compound  space group  system  method  remark  result
a-InGaZnO₄ (low density, 5.53 g/cc)  -  In atom (bonded to 5 O and 1 H; to 6 O without the defect; 1.95 Å from the defect) at an O vacancy holding one H (charge -1; as H on metal; the missing O was bonded to 2 In and 1 Zn; nearest metals In at 2.0 Å, In at 2.1 Å, Zn at 2.7 Å, Zn at 3.5 Å and In at 3.6 Å)  DFT (r2SCAN)  such values missed their lab check, which had only other elements; a learned potential made the glass; it may ionize in a larger cell; metals trap two of the electrons, and in HSE06 such forms are almost never as stable as charge +1  quadrupole coupling C_Q of ¹¹⁵In 249 MHz; field-gradient asymmetry η 0.50
dissociation of IrHF into IrH and F in the gas phase  -  -  r2SCAN-D4//ωB97X-D3(BJ)  not checked against measurements; a ground state's spin is unsure  bond dissociation energy at 0 K 4.06 eV
amorphous phase of In-Ga-Zn-O with 1:4:1 cation stoichiometry  -  O atom (bonded to 1 In, 2 Ga and 1 Zn at 1.93 to 2.35 Å), defect-free quenched configuration #2  r2SCAN with semicore states  such values missed their lab check; a learned potential made the glass  quadrupole coupling C_Q of ¹⁷O -2.05 MHz
clean CoSi₂(111) with the surface stacking sequence Si/Co/Si  -  C atom (bonded to 3 H, and to Si of the surface) of intact adsorbed CH3, surface coverage 0.91 nm⁻²  PBEsol ΔSCF on r2SCAN+rVV10 geometries  its lab check passed, but had no case like this  core-level C 1s binding energy (from the Fermi level, calibrated to one measured line) 283.29 eV
amorphous In-Ga-Zn oxide (In:Ga:Zn = 3:1:1)  -  Zn atom (neighbours O at 1.91, 1.99 and 2.00 Å; H at 1.62 Å; nearest metal In at 3.01 Å; 1.62 Å from the defect) at an O vacancy holding one H (charge -1; as H on metal; the missing O was bonded to 2 In and 1 Zn; nearest metals Ga at 1.1 Å, Zn at 1.8 Å, Zn at 2.0 Å, In at 3.3 Å and Zn at 3.4 Å)  HSE06 on r2SCAN geometries  such values missed their lab check; a learned potential made the glass; it may ionize in a larger cell; metals trap two of the electrons, and in HSE06 such forms are almost never as stable as charge +1  quadrupole coupling C_Q of ⁶⁷Zn 16.1 MHz; field-gradient asymmetry η 0.50
oxygen vacancy with incorporated fluorine near the interface between amorphous HfO₂ and the amorphous InGaZnO₄ beneath it  -  a-InGaZnO₄ side of interface 1, d = 2.4 Å  hybrid DFT (HSE06)  one site in one model; includes a wider rearrangement of the stack; not checked against measurements  binding energy (positive if bound) relative to a free F atom (charge +1 before and after) 5.48 eV
dissociation of CrOF₂ into CrOF and F in the gas phase  -  -  B2GP-PLYP-D3(BJ)//ωB97X-D3(BJ)  not checked against measurements; spin-contaminated  bond dissociation energy at 0 K 4.96 eV
an isolated pair of neutral H and Sr atoms  -  lowest electronic state found, classical scattering by the repulsive part of the potential, by centre-of-mass energy  scalar-relativistic CCSD(T)  not checked against measurements; less sure, as one determinant describes the pair poorly  momentum-transfer cross section (at 100 eV) 1.12 Å²; momentum-transfer cross section (at 300 eV) 0.479 Å²; momentum-transfer cross section (at 1000 eV) 0.156 Å²; momentum-transfer cross section (at 3000 eV) 0.0493 Å²
gaseous Ta(NtBu)(NH2)  -  name: amido(tert-butylimido)tantalum  ωB97M-V without VV10//ωB97X-D3(BJ)  -  dipole moment 1.69 D
interstitial O near the interfaces of HfO₂ over SiO₂ on Si(110)  -  0.7 Å into the amorphous SiO2 from interface 3, the second interface of SiO2 with HfO2, bonded to 1 Hf + 1 O at charge 0, bonded to 3 Hf at charge -2  hybrid DFT (HSE06)  one site in one model; the defect moves or rebonds away from this site; its depth differs with its charge  net spin moment (charge state -2) 0.00 μB; length of the O atom's shortest bond, to Hf (charge state -2) 2.021 Å; intrinsic atomic orbital (IAO) charge of the O atom (charge state -2) -0.81 e
In-Ga-O in the amorphous phase (In:Ga at. ratio 1:5)  -  nearest metal to an H on metal at an O vacancy holding one H (charge +1)  DFT (r2SCAN)  such values missed their lab check; a learned potential made the glass; some sites include a lasting rearrangement of the glass  size of the quadrupole coupling C_Q of ⁷¹Ga (mean over 6 sites where that is Ga) 20.1 MHz; size of the quadrupole coupling C_Q of ⁷¹Ga (lowest of 6 sites where that is Ga) 9.6 MHz; size of the quadrupole coupling C_Q of ⁷¹Ga (highest of 6 sites where that is Ga) 36.4 MHz; scatter (1σ) of the size of the quadrupole coupling C_Q of ⁷¹Ga (over 6 sites where that is Ga) 9.0 MHz; size of the quadrupole coupling C_Q of ⁷¹Ga (mean over the 3 sites where it's bonded to 3 O and 1 H) 25.8 MHz; size of the quadrupole coupling C_Q of ⁷¹Ga (mean over the 3 sites where it's bonded to 4 O and 1 H) 14.4 MHz
gaseous AlMe(NHtBu)  -  name: (tert-butylamido)(methyl)aluminium  ωB97X-D3(BJ)  -  Al-C distance (center to ligand) 1.972 Å; Al-N distance 1.784 Å; C-Al-N angle 115 degrees
gaseous ZrCl3(OiPr)  -  name: trichloro(isopropoxo)zirconium  ωB97X-D3(BJ)  -  Zr-Cl distance (center to ligand) 2.342 Å; Zr-O distance 1.862 Å; smallest Cl-Zr-Cl angle 110 degrees; largest Cl-Zr-Cl angle 111 degrees; smallest Cl-Zr-O angle 108 degrees; largest Cl-Zr-O angle 109 degrees
clean monoclinic HfO₂(-111) slab  -  surface Hf atom (bonded to 6 O and H; 0.8 Å below the adsorbate-free surface's top heavy atom; one of 2 alike) beside reacted trisilylamine (split into SiH3 (on O) and H6NSi2 (on Hf)), surface coverage 0.76 nm⁻²  PBEsol ΔSCF on r2SCAN+rVV10 geometries  its lab check passed, but had no case like this; other products may be lower; less sure for a transition metal in a compound  core-level Hf 4f7/2 binding-energy shift (relative to the substrate's own line) -0.14 eV
H-free amorphous silicon oxycarbide with 9 at.% C (Si₄₂C₁₀O₆₄ model)  -  one Kr atom  transition-state theory on PBE0-D3(BJ) on r2SCAN+rVV10 geometries  not checked against measurements; the glass is a bond-switching model; may hold only below about 10^4 Pa; uncertain by an order of magnitude or more; a real film may be far more permeable  log10 of the permeability in mol/(m s Pa) (dilute gas, 25 °C, median over 5 cells) -36.6
tetragonal-phase (P4mm) PbTiO₃(001) with RuO₂-terminated SrRuO₃(001) top and bottom contacts shorted together  -  17 cation planes thick, ending in PbO, cubic perovskite SrRuO3 strained to fit the film, abrupt single-domain model, with Ba in place of all the outermost cations at its top interface, at the top electrode  RPBE on r2SCAN+rVV10 geometries  the same calculation in r2SCAN+rVV10 missed its lab check; carriers spilled into the film in r2SCAN+rVV10, so barriers and fields reflect a pinned band edge, not the interface; sensitive to spin; a band edge is near the Fermi level in r2SCAN+rVV10, so carriers may spill into the film; includes any change in the interface's bonding  change in the electron barrier on polarization switching (pointing away from the electrode minus toward it) 1.61 eV
gas-phase electron-impact dissociative ionization e + BF₂(NH₂) → BF(NH₂)⁺ + F + 2e  -  -  CCSD(T)//ωB97X-D3(BJ)  not checked against measurements  thermochemical threshold energy at 0 K 14.51 eV
the gas-phase dissociative electron attachment e⁻ + SiH(vinyl) → Si(vinyl) + H⁻  -  -  CCSD(T)//ωB97X-D3(BJ)  not checked against measurements  thermochemical threshold energy at 0 K 2.51 eV
Sr–Sb pair (neutral atoms, isolated)  -  ΔE = E_pair − ΣE_atom, lowest electronic state identified  scalar-relativistic CCSD(T)  not checked against measurements  interaction energy (0.9 Å apart) 372.3 eV; interaction energy (1 Å apart) 243.1 eV; interaction energy (1.1 Å apart) 164.4 eV; interaction energy (1.2 Å apart) 113.6 eV; interaction energy (1.3 Å apart) 78.98 eV; interaction energy (1.4 Å apart) 54.94 eV
c-silicon  -  interstitial osmium (Osᵢ), charge 0, spin 1, about Td symmetry, nucleus: Si with 4 Si at 2.32 to 2.35 Å, 4.78 Å from the atom with the most spin, mean of 4 alike  PBEsol on HSE06 geometries  -  net spin on the atom (in its Voronoi cell) 0.011 electrons
the gas-phase dissociation NFBr → NF + Br  -  -  PBE0-D3(BJ)//ωB97X-D3(BJ)  not checked against measurements  bond dissociation energy at 0 K 1.54 eV
copper  Fm-3m  Mo substituting for Cu at the (111) coherent twin boundary  DFT (r2SCAN)  not checked against measurements  segregation energy (on the site nearest the fault plane, negative if bound) 0.076 eV; segregation energy (on the lowest site near the fault, negative if bound) -0.010 eV
dissociation of adsorbed CHCHCHCC into adsorbed CHCHCH and C2 on Si-terminated hexagonal MoSi₂(10-11)  -  -  RPBE//rev-vdW-DF2  not checked against measurements  reaction energy (each species adsorbed separately) 0.78 eV
Mo2C  Pbcn  H trapped at a vacancy of Mo  PBEsol on rescaled r2SCAN geometries  not checked against measurements  log10 of the vacancies per host atom needed to trap half of the H (100 °C) -3.7; log10 of the vacancies per host atom needed to trap half of the H (400 °C) -2.2; log10 of the vacancies per host atom needed to trap half of the H (800 °C) -1.5